Computed values

* Hf₂Si₃C₅ (R3m): PET-OMAD-S (machine-learned potential) (remark: doubtful: it includes the strain energy of another functional's geometry) ΔH_f 0.37 eV/atom
* Mo₂CoNiSi₈ (P2/m): PET-OMat-S (machine-learned potential) ΔH_f -0.21 eV/atom
* W2SeTe3 (Imm2): DFT-PBE (remark: doubtful: it includes the strain energy of another functional's geometry) ΔH_f -0.11 eV/atom
* Y₂WO₆ (yttrium oxytungstate) (Cmce): DFT-PBEsol ΔH_f -3.00 eV/atom [observed: Y2WO6 (P2/c): formation enthalpy = -2929 kJ/mol]